* WMoN<sub>2</sub> (P3m1), neutral molybdenum-site vacancy (V<sub>Mo</sub>) (site 1 of 2), biaxially strained by -2% in the (0001) plane, supercell of 32 atoms, pure-element chemical potentials: DFT (PBE) formation energy 0.19 eV
* SnGe (P-3m1), neutral tin-site vacancy (V<sub>Sn</sub>) (next to 4 Ge), 32-atom host supercell, Ge-rich regime: DFT (PBEsol) formation energy 2.42 eV
* defect chalcopyrite ZnIn<sub>2</sub>Se<sub>4</sub>, neutral zinc on the indium site (Zn<sub>In</sub>) (site 1 of 2), 35-atom supercell, elemental reference states: DFT (PBE) (remark: doubtful: it includes the strain energy of another functional's geometry) formation energy 0.66 eV
* La<sub>3</sub>YO<sub>6</sub> (P3m1), neutral oxygen-site vacancy (V<sub>O</sub>) (site 3 of 6), 30-atom supercell, elemental reference states: DFT (PBE) formation energy 6.01 eV
* dhcp Al, neutral aluminum vacancy (V<sub>Al</sub>) (site 1 of 2), 48-atom supercell, elemental reference states: DFT (LDA) (remark: doubtful: it includes the strain energy of another functional's geometry) formation energy 0.60 eV
* KBe<sub>2</sub>BO<sub>3</sub>F<sub>2</sub> (R32), neutral boron-site vacancy (V<sub>B</sub>), 36-atom supercell, elemental reference states: SevenNet-l3i5 (machine-learned potential) formation energy 11.14 eV
* cubic SrTiO<sub>3</sub> (Pm-3m), neutral strontium-site vacancy (V<sub>Sr</sub>), 40-atom supercell, elemental reference states: DFT (PBEsol) formation energy 8.75 eV
* BaSrSi<sub>4</sub> (I-4m2), neutral strontium-site vacancy (V<sub>Sr</sub>), 30-atom supercell, elemental reference states: DFT (PBEsol) formation energy 3.73 eV
* Ge<sub>2</sub>Si (P3m1), neutral silicon-site vacancy (V<sub>Si</sub>) (site 1 of 2), 24-atom host supercell, Ge-rich regime: DFT (r2SCAN) formation energy 2.65 eV
* ZrVSi (P4/nmm), neutral vanadium-site vacancy (v<sub>V</sub>), 24-atom supercell, elemental reference states: PET-MAD-S 1.6 (machine-learned potential) formation energy 2.74 eV
* matlockite-type YOCl, neutral oxygen-site vacancy (V<sub>O</sub>), 24-atom supercell, elemental reference states: MACE-MPA-0 (machine-learned potential) formation energy 6.86 eV
* Zn2GaAl3O8 (R-3m), neutral Zn vacancy, 28-atom cell, from the pure elements: SevenNet-l3i5+D3(BJ) (machine-learned potential) formation energy 6.41 eV
* MoRuP (P31m), neutral ruthenium on the molybdenum site (Ru<sub>Mo</sub>), 27-atom supercell, elemental reference states: DFT (PBE) formation energy -0.02 eV
* Mg<sub>3</sub>ZnS<sub>3</sub>O (Amm2), neutral magnesium on the zinc site (Mg<sub>Zn</sub>), 32-atom supercell, elemental reference states: DFT (r2SCAN) formation energy -1.13 eV
* Hf<sub>4</sub>CN<sub>2</sub> (I4/mmm), neutral carbon-site vacancy (V<sub>C</sub>), 35-atom supercell, elemental reference states: DFT (r2SCAN) formation energy 2.57 eV
* MgO (Pm-3n), neutral magnesium self-interstitial (Mg<sub>i</sub>), 24-atom host supercell, Mg-rich regime: MACE-MPA-0 (machine-learned potential) formation energy 1.98 eV
* NbSe<sub>2</sub>, neutral niobium-site vacancy (V<sub>Nb</sub>) in a sheet, 36-atom host supercell, Nb-rich regime: DFT (PBEsol) formation energy 5.16 eV
* Cd2SSe (P-4m2), neutral S-on-Se antisite, under +3% of biaxial strain in the (001) plane, 32-atom cell, from the pure elements: PW91 (remark: doubtful: it includes the strain energy of another functional's geometry) formation energy -0.15 eV
* W4Se5Te3 (P1), neutral Se-on-W antisite (site 3 of 4), 24-atom cell, from the pure elements: rVV10 formation energy 2.87 eV
* ferroelectric LiTaO3 (R3c), neutral Li-on-Ta antisite, 40-atom cell, from the pure elements: MACE-MPA-0 (machine-learned potential) formation energy 12.59 eV
* Al<sub>2</sub>Pd<sub>3</sub> (I4/mmm), neutral oxygen at an interstitial site (O<sub>i</sub>), 25-atom host supercell, Al-rich regime: DFT (PBEsol) (remark: doubtful: it includes the strain energy of another functional's geometry) formation energy -1.61 eV
* AlNbO<sub>4</sub> (Cmmm), neutral aluminum-site vacancy (V<sub>Al</sub>), 24-atom supercell at +2% (001) epitaxial strain ({001} in tetragonal indexing), pure-element chemical potentials: SCAN (remark: doubtful: it includes the strain energy of another functional's geometry) formation energy 12.64 eV
* AlBN<sub>2</sub> (Cm), neutral boron-site vacancy (V<sub>B</sub>) (site 2 of 2), biaxially strained by -0.5% in the (001) plane (ordered-cell indices), supercell of 32 atoms, chemical potentials of the pure elements: SevenNet-l3i5 (machine-learned potential) formation energy 6.65 eV
* In<sub>4</sub>Ga<sub>3</sub>P<sub>6</sub>As (Cm), neutral phosphorus on the indium site (P<sub>In</sub>) (site 3 of 4), 28-atom supercell, elemental reference states: DFT (r2SCAN) formation energy 2.62 eV
* Ca<sub>3</sub>SiO (Imma), neutral oxygen self-interstitial (O<sub>i</sub>), 30-atom supercell, elemental reference states: DFT (PBE) (remark: doubtful: it includes the strain energy of another functional's geometry) formation energy -3.74 eV
* FePtNi<sub>6</sub> (P4/mmm), neutral nickel-site vacancy (V<sub>Ni</sub>) (next to 8 Ni and 4 Pt), 32-atom supercell, elemental reference states: SevenNet-0 (machine-learned potential) formation energy 0.73 eV
* Ga2SeS (P-6m2), neutral S-on-Se antisite, 72-atom cell, from the pure elements: PET-OMat-S+D3(BJ) (machine-learned potential) formation energy -0.37 eV
* Ba<sub>2</sub>TiNbO<sub>6</sub> (P4/mmm), neutral oxygen-site vacancy (V<sub>O</sub>) (next to 2 Nb), 30-atom supercell, elemental reference states: SevenNet-0 (machine-learned potential) formation energy 5.72 eV
* InGaAlN3 (P3m1), neutral N vacancy (next to 3 Al and 1 Ga), 36-atom cell, from the pure elements: SevenNet-l3i5+D3(BJ) (machine-learned potential) formation energy 5.21 eV
* Ge<sub>3</sub>Si (P-1), neutral silicon on the germanium site (Si<sub>Ge</sub>) (next to 2 Ge and 2 Si), 32-atom host supercell, Si-rich regime: DFT (PBEsol) formation energy 0.04 eV
* rutile VO2 (P42/mnm), neutral O vacancy, 24-atom cell, O-rich: DFT (PBEsol) (remark: doubtful: it includes the strain energy of another functional's geometry) formation energy 4.17 eV
* MgZn<sub>3</sub>S<sub>2</sub>Se<sub>2</sub> (Amm2), neutral sulfur-site vacancy (V<sub>S</sub>), 32-atom supercell, elemental reference states: PET-OMat-S (machine-learned potential) formation energy 3.63 eV